Formula  System  Method  Bond length from Cu to the ligand's phosphoryl O [Å]  Length of the shortest Cu–OH₂ bond [Å]  d_max(Cu–OH2) [Å]
aqueous-phase [Cu(H₂P₂O₇)(H₂O)₅]  octahedral, doublet, ligand bound by 1 phosphoryl O, protonated at phosphoryl O ×2; ligand, in any protonation state: pyrophosphate  B3LYP-D4/C-PCM with no outer waters  1.972  2.035  2.398
[Cu(P₂O₇)(H₂O)₄]²⁻(aq)  octahedral, doublet, ligand bound by 2 phosphoryl O; ligand, in any protonation state: pyrophosphate  B3LYP-D4/C-PCM with no outer waters  1.954  2.058  2.481